Computed values

Compound	Symmetry	Theory	Formation energy per atom [eV per atom]
Sn₂H₃CPO₃Cl₂	P-1	r2SCAN+rVV10	-1.2
TlPrP2Se6	P21/c	r2SCAN+rVV10	-0.8
Au4 Mn1 Zn3	P4/mmm	DFT (r2SCAN)	-0.2
V7Au	Pm-3	DFT (r2SCAN)	-0.1